{"compound": "the reaction H2O* + Cl* → HCl* + OH* on Al/Ni-terminated NiAl(110)", "method": "RPBE//rev-vdW-DF2", "remark": "not checked against measurements", "reaction energy for separately adsorbed reactants and products [eV]": 0.52}
{"compound": "N₂H₄* → 2 NH₂* on N/Ti-terminated TiN(100)", "method": "rev-vdW-DF2", "length of the breaking N-N bond at the TS [Å]": 1.79, "modulus of the imaginary harmonic frequency of the transition structure on a rigid slab [cm^-1]": 546, "net Bader charge of the adsorbate at the transition state [e]": -0.26, "E_ZPE(TS) − E_ZPE(IS) [eV]": -0.11}
{"compound": "amorphous Al2O3 with 7.2 OH per nm²", "system": "reaction O-H* + MoCl5 → O-MoCl4* + HCl at a full inhibitor layer of hexanethiol (bound by HexSH + OH* → C6H13S* + H2O; 4.5 per nm²), 1.11 nm² cell, gas at 10 Pa", "method": "transition-state theory on optB88-vdW//r²SCAN+rVV10", "remark": "not checked against measurements; from a constrained structure, not a true saddle; one patch of a glass that a learned potential made; the slab has a lower form; with estimated vibrations", "log10 of the site-normalised net rate (s⁻¹) at 250 °C, parallel reactions not considered": -17.9, "log10 of the site-normalised net rate (s⁻¹) at 400 °C, parallel reactions not considered": -14.5, "log10 of the site-normalised net rate (s⁻¹) at 550 °C, parallel reactions not considered": -12.2}
{"compound": "aqueous conversion of [Ru(HO2)(OH)4(H2O)]⁻ (octahedral, triplet, ligand bound by 1 O, protonated at O) to [Ru(HO2)(OH)4]⁻ (trigonal bipyramidal, singlet, ligand bound by 1 O, protonated at O)", "system": "balanced by liquid water; ligand, in any protonation state: peroxide", "method": "ωB97M-V/SMD//B3LYP-D4 with no outer waters", "remark": "not checked against measurements", "standard Gibbs free energy change at 25 °C [kJ mol⁻¹]": 11.0}
{"compound": "3C-SiC", "space_group": "F-43m", "system": "Gd on Si's site, charge -1, no free-carrier scattering, 1e20 defects/cm³", "method": "r²SCAN + T-matrix and Boltzmann transport", "remark": "this method missed its lab check on dopants that give free carriers", "average phonon-defect scattering rate at 2 THz due to the mass difference only [ns⁻¹]": 2.0, "average phonon-defect scattering rate at 3 THz due to the mass difference only [ns⁻¹]": 20, "average phonon-defect scattering rate at 4 THz due to the mass difference only [ns⁻¹]": 260, "average phonon-defect scattering rate at 6 THz due to the mass difference only [ns⁻¹]": 180, "average phonon-defect scattering rate at 8 THz due to the mass difference only [ns⁻¹]": 70, "average phonon-defect scattering rate at 12 THz due to the mass difference only [ns⁻¹]": 61}
{"compound": "slab model of the orthorhombic Pca21 HfO₂ (001) surface (free-standing, 4 cation layers)", "system": "polar direction c, 26 Å² surface cell with 1 F⁻ attached to the positive face and 1 O exchanged for F on the negative face", "method": "r²SCAN+rVV10", "remark": "the same calculation in HSE06 missed its lab check; the k-mesh can miss a band edge", "ionisation energy I from bulk E_v at the surface with positive bound charge [eV]": 6.93, "bulk-based ionization potential (IP) of the negative polar face [eV]": 8.01}
{"compound": "layered hexagonal Al₀.₇₅Sc₀.₂₅N doped with 8.33 cat% La, held flat", "system": "epitaxial constraint: wurtzite-phase (0001), biaxial strain -2%, single quasirandom configuration, Al₃₂Sc₁₂La₄N₄₈", "method": "HSE06 on r²SCAN+rVV10 geometries", "remark": "not checked against measurements", "film energy relative to the wurtzite-type film [meV per formula unit]": 467.2}
{"compound": "free pair of neutral zirconium and antimony atoms", "system": "unrestricted formalism, lowest electronic state obtained", "method": "scalar-relativistic CCSD(T)", "remark": "less sure, as one determinant describes the pair poorly; unlike r2SCAN's", "net number of unpaired electrons at 1.8 Å": 1}
{"compound": "copper(I) phosphide", "space_group": "P3̄m1, No. 164", "system": "r2SCAN lattice parameters and atomic positions", "method": "LAK", "remark": "the lattice has imaginary phonons at 295 K in one or more functionals", "(ρ₀λ)_a, constant mean free path [×10⁻¹⁶ Ω m²]": 12.9, "c-axis ρ₀λ figure of merit in the constant-mean-free-path approximation [×10⁻¹⁶ Ω m²]": 18.1, "resistivity-mean free path product ρλ in the constant-λ approximation (from the orientationally averaged conductivity) [×10⁻¹⁶ Ω m²]": 14.3}
{"compound": "Cu₂O(100) with 5.6 bridging OH per 100 Å² (model for the native oxide on copper)", "system": "reaction Hf(NMe2)4 → Hf(NMe2)3* + NMe2* (Hf(NMe2)4 = tetrakis(dimethylamido)hafnium) at a full inhibitor layer of 3-hexyne (bound by hexyne + H* → C6H11*; 2.8 per nm²), less one molecule per cell,, cell footprint 1.43 nm²", "method": "r²SCAN+rVV10", "remark": "an unconfirmed saddle", "reacting Hf···O separation at the transition state [Å]": 2.09, "reacting N···Cu separation at the transition state [Å]": 1.88, "reacting Hf···N separation at the transition state [Å]": 3.13}
{"compound": "ordered In₀.₁₂₅Al₀.₈₇₅N", "space_group": "Cm, No. 8", "system": "substitutional Sb on the In site, atomically ordered alloy", "method": "DD-RSH-CAM", "closest antimony–nitrogen distance, charge state -1 [Å]": 2.07, "displacement of Sb from the lattice site in charge state -1 [Å]": 0.22}
{"compound": "clean Si(001)-(2×1)", "system": "reaction C2H4(g) → C2H4* (addition to dangling bonds; one C atom bonds to each site) at the two atoms of one dimer (bare Si and bare Si), cell cross-section 2.36 nm² parallel to the surface", "method": "transition-state theory on r²SCAN+rVV10", "remark": "this method missed its lab check on barriers", "log10 r (r in s⁻¹ per free site), from the gas phase at 1 Torr and 1000 °C": 4.7, "log₁₀ of the first-order rate constant for reaction from the adsorbed state, in s⁻¹, at 400 °C": 11.8, "log₁₀ of the first-order rate constant for reaction from the adsorbed state, in s⁻¹, at 600 °C": 11.9, "log₁₀ of the first-order rate constant for reaction from the adsorbed state, in s⁻¹, at 800 °C": 11.9, "log₁₀ of the first-order rate constant for reaction from the adsorbed state, in s⁻¹, at 1000 °C": 12.0}
{"compound": "CH3C adsorbed on Ni/Si-terminated NiSi(111)", "method": "r²SCAN+rVV10//rev-vdW-DF2", "remark": "the same calculation in rev-vdW-DF2 missed its lab check", "ΔE_f [CH₄(g)/H₂(g) reference] [eV]": 1.65}
{"compound": "dehydrated a-SiO₂ (strained, exposed Si sites, 1.4 free OH nm⁻²)", "system": "O atom (in C2H4O; bonded to C, and to Si of the surface) of reacted MeCHO (inserted into a surface Si-O bond), surface coverage 0.69 nm⁻²", "method": "HSE06 ΔSCF on r²SCAN+rVV10 geometries", "remark": "not checked against measurements; one small patch, and a learned potential made the glass; the surface is metastable, as it has a lower form; other products may be lower", "core-level O 1s binding-energy shift (relative to O bonded to C in gaseous MeCHO) [eV]": -0.49}
{"compound": "rutile-phase TiO₂", "system": "(101) film strained 25% of the way to the lattice of RhO2, space group P21/c, the ideal rutile cell's axes, single domain at 0 K and fixed strain", "method": "r²SCAN+rVV10 with PBEsol's Born charges and ε∞", "remark": "this method missed its lab check; functionals disagree over twofold along one direction; undoped rutile TiO2 comes out much too soft", "static relative permittivity ε_r (lowest principal value)": 228, "middle principal value of the diagonalised static permittivity tensor": 250, "static dielectric constant ε_s (largest principal component)": 382}
{"compound": "solution-phase reaction HF + In(OH)₂(OIn(OH)₂(H₂O))(H₂O) → InF(OH)₂(H₂O) + In(OH)₃(H₂O) (H2O solvent)", "system": "pure water as a continuum only, non-dissociated solutes at 1 mol/L", "method": "r²SCAN-D4/SMD//B3LYP-D4", "remark": "checked against only a few measurements; the continuum hydrates HF too weakly", "free energy of reaction ΔG_r (T = 25 °C) [kJ mol⁻¹]": -6.1}
{"compound": "a-In-Ga-O (cation ratio In:Ga = 1:1)", "system": "O atom (neighbours Ga at 1.83 Å (which has 4 O), Ga at 1.92 Å (3 O), In at 2.14 Å (4 O); 2.86 Å from the defect) at an O vacancy (charge +1; the missing O was bonded to 3 Ga; nearest metals Ga at 1.9 Å, Ga at 2.2 Å, Ga at 2.2 Å, Ga at 3.3 Å and In at 3.3 Å)", "method": "HSE06 on r²SCAN geometries", "remark": "not checked against measurements; a learned potential made the glass; it may ionize in a larger cell; this form is never the stable one in HSE06", "one-third of the trace of the ¹⁷O hyperfine tensor [MHz]": -87.0, "principal value of A(¹⁷O) with the smallest magnitude [MHz]": -80.0, "¹⁷O hyperfine tensor eigenvalue of second-largest magnitude [MHz]": -80.0, "largest-magnitude ¹⁷O A-tensor principal component [MHz]": -101}
{"compound": "pristine molybdenum (110) substrate", "system": "Cl atom (in Cl2Ti; bonded to Ti, and to 3 Mo of the surface) of the adsorbed product of the step TiCl3* → TiCl2* + Cl* (earlier: TiCl4 dissociates at its bond to Cl), surface coverage 0.89 nm⁻²", "method": "PBEsol ΔSCF on r²SCAN+rVV10 geometries", "remark": "its lab check passed, but had no case like this; the product may have lower forms", "binding energy E_b of the chlorine 2p3/2 level with respect to the Fermi energy after calibration to one experimental line [eV]": 199.89}
{"compound": "L12 PtCu₃", "method": "r²SCAN with spin–orbit coupling", "remark": "not checked against measurements", "ballistic conductance per unit area across the (001) plane [×10¹⁵ S/m²]": 0.799, "ballistic conductance per unit area across the (110) plane [×10¹⁵ S/m²]": 0.860, "ballistic conductance per unit area across the (111) plane [×10¹⁵ S/m²]": 0.875, "ballistic conductance per area, mean over all planes [×10¹⁵ S/m²]": 0.844}
{"compound": "gaseous ZnCl(dmp)", "system": "name: chloro(3-dimethylaminopropyl)zinc", "method": "binary-encounter-Bethe (BEB) theory on Hartree-Fock orbitals with an ωB97M-V threshold", "remark": "not checked against measurements", "Maxwellian EII rate coefficient at kT_e = 2 eV [m³/s]": 4.7e-16, "Maxwellian EII rate coefficient at kT_e = 3 eV [m³/s]": 3.8e-15, "Maxwellian EII rate coefficient at kT_e = 5 eV [m³/s]": 2.5e-14, "Maxwellian EII rate coefficient at kT_e = 10 eV [m³/s]": 1.3e-13}
{"compound": "a-In-Ga-O (cation ratio In:Ga = 3:1)", "system": "O atom (bonded to 3 In and 1 Ga at 1.88 to 2.39 Å), quenched, defect-free, sample ID 2", "method": "HSE06 on r²SCAN geometries", "remark": "such values missed their lab check; a learned potential made the glass", "¹⁷O NMR quadrupolar coupling parameter C_Q [MHz]": -3.10}
{"compound": "superlattice of alternating rutile TiO₂ and ZrO₂ layers in the (100) orientation", "system": "bilayer period of 5 + 1 cation planes, mechanically free, symmetry P2", "method": "HSE06 on r²SCAN+rVV10 geometries", "remark": "not checked against measurements; the rutile cell can't hold a distortion that may lower it", "calculated energy gap [eV]": 3.55}
{"compound": "the reaction ScI3* + AlH2* → AlH2I* + ScI2* on Al/Sc-terminated Al3Sc(111)", "method": "r²SCAN+rVV10//rev-vdW-DF2", "remark": "this method puts whole depositions too far uphill", "reaction energy for separately adsorbed reactants and products [eV]": 1.07}
{"compound": "aqueous [WO2(HPO4)(H2PO4)(OH)(H2O)]²⁻", "system": "distorted octahedral, singlet, ligand bound by 2 phosphoryl O, protonated at phosphoryl O ×3; ligand, in any protonation state: phosphate", "method": "ωB97M-V/SMD//B3LYP-D4 with no outer waters", "intrinsic atomic orbital partial charge on tungsten [e]": 2.06, "Σq_IAO over the H₂PO₄ ligand [e]": -0.81, "Σq_IAO over the HPO₄ ligand [e]": -1.42, "average net charge per oxo ligand from IAO population analysis [e]": -0.73, "intrinsic atomic orbital (IAO) charge of the hydroxo ligand [e]": -0.43, "net charge on the water ligand from IAO population analysis [e]": 0.06}
{"compound": "titanium", "space_group": "P6₃/mmc, No. 194", "system": "Al at a substitutional site", "method": "PBEsol on r²SCAN geometries", "remark": "not checked against measurements", "heat of solution of Al from bulk aluminum [eV]": -0.89}
{"compound": "H_i near the interfaces of ZrO₂ with a SiO₂ interlayer on Si(001)", "system": "1.0 Å into the Si from interface 1, the upper (001) face of Si against SiO2, bonded to 2 Si at charge +1, bonded to 1 Zr at charge -1", "method": "DFT-HSE06", "remark": "one site in one model", "net spin magnetic moment in charge state +1 [μB]": 0.00, "d(H–Si), shortest bond of the H atom, q = +1 [Å]": 1.577, "net atomic charge on the H atom from IAO population analysis, charge state +1 [e]": -0.17}
{"compound": "NiCl(C₂H₄)⁻ + Cl dissociation channel of electron attachment to an isolated NiCl₂(C₂H₄) molecule", "method": "ωB97M-V//ωB97X-D3(BJ)", "remark": "not checked against measurements; unsure, as CCSD(T) disagrees; the double hybrid and the other functionals disagree", "thermodynamic threshold (T = 0 K) [eV]": 1.37}
{"compound": "InGaZnO₄ (amorphous, low density, 4.75 g/cm³)", "system": "O atom (bonded to 1 In, 1 Ga and 1 Zn; 2.97 Å from the defect) at an O vacancy (charge 0; the missing O was bonded to 1 In and 2 Ga; nearest metals In at 1.6 Å, Ga at 1.6 Å, Ga at 2.5 Å, Ga at 3.3 Å and Ga at 3.6 Å)", "method": "DFT-r2SCAN", "remark": "not checked against measurements; a learned potential made the glass; includes a lasting rearrangement of the glass; with the core hole its sign may differ", "initial-state O 1s core-level shift (CLS) from the mean O binding energy in the defect-free film [eV]": -0.66, "O 1s BE shift (initial state only, same atom, defective minus pristine) [eV]": -0.36}
{"compound": "free pair of neutral silicon and bromine atoms", "system": "lowest state found, E_int/V_nn, with V_nn the nuclear repulsion energy", "method": "scalar-relativistic r²SCAN", "remark": "not checked against measurements", "ratio of the interatomic potential to the unscreened nuclear Coulomb repulsion at 0.5 Å": 0.0713, "ratio of the interatomic potential to the unscreened nuclear Coulomb repulsion at 0.6 Å": 0.0485, "ratio of the interatomic potential to the unscreened nuclear Coulomb repulsion at 0.7 Å": 0.0331, "ratio of the interatomic potential to the unscreened nuclear Coulomb repulsion at 0.8 Å": 0.0236, "ratio of the interatomic potential to the unscreened nuclear Coulomb repulsion at 0.9 Å": 0.0174, "ratio of the interatomic potential to the unscreened nuclear Coulomb repulsion at 1 Å": 0.0130}
{"compound": "aluminum segregated at the Mo(001)∥TiN(001) coincidence interface", "system": "1 solute per 0.79 nm², 8:9 surface unit cell match, twist angle 45°, TiN strain -0.7% and -0.7%", "method": "DFT-PBEsol", "remark": "the same calculation in r2SCAN missed its lab check; an idealized interface, with no sites tried inside the TiN", "Rice-Wang change in work of separation per solute atom, solute on the TiN fracture surface (negative if embrittling) [eV]": 2.68}
{"compound": "gas-phase reaction Pb(OtBu)4 → Pb(OH)(OtBu)3 + Me2C=CH2", "method": "ωB97M-V", "remark": "not checked against measurements", "one-step activation enthalpy at 298 K [kJ mol⁻¹]": 234.6, "single-step Gibbs free energy barrier at 298 K and 1 bar [kJ mol⁻¹]": 227, "single-step Gibbs free energy barrier at 500 K and 1 bar [kJ mol⁻¹]": 221, "single-step Gibbs free energy barrier at 700 K and 1 bar [kJ mol⁻¹]": 216, "entropy change from reactants to transition state at 298 K and 1 bar, one step [J/(mol K)]": 27}
{"compound": "copper", "space_group": "Fm3̄m, No. 225", "system": "Si at a substitutional site", "method": "RPBE + defect scattering theory", "Δρ_0/c in the dilute limit [μΩ cm per at.%]": 3.47}